crystal & system & functional & remark & result \\
\hline
gaseous SnMe(OH) & name: hydroxo(methyl)tin & binary-encounter-Bethe (BEB) theory on G0W0 levels//ωB97X-D3(BJ) & not checked against measurements & Maxwellian-averaged ionization rate coefficient at an electron temperature of 2 eV 4.7e-16 m³/s; Maxwellian-averaged ionization rate coefficient at an electron temperature of 3 eV 3.1e-15 m³/s; Maxwellian-averaged ionization rate coefficient at an electron temperature of 5 eV 1.7e-14 m³/s; Maxwellian-averaged ionization rate coefficient at an electron temperature of 10 eV 7.7e-14 m³/s \\
the reaction SiHCl3* → SiCl3* + H* on Si-terminated tetragonal WSi2(112) precovered with 14.5 F per nm² & 1.24 nm² cell & r²SCAN+rVV10//rev-vdW-DF2 & the same calculation in rev-vdW-DF2 missed its lab check on clean surfaces' barriers; the surface itself rearranges; the layer rearranges into a lower form than its reference; the layer has a lower arrangement that the search missed; counts from the reactant's rearranged layer; may include a further rebuilding of the surface; the barrier may be too low, as DFT didn't follow the whole path & forward barrier E$_{a}$,fwd, referenced to the adsorbed reactant 1.68 eV \\